DFT results

r2SCAN gives a (100)-oriented surface of InAl4P3As2 [#44] (4.0 Å film) a theoretical electronic band gap of 2.11 eV.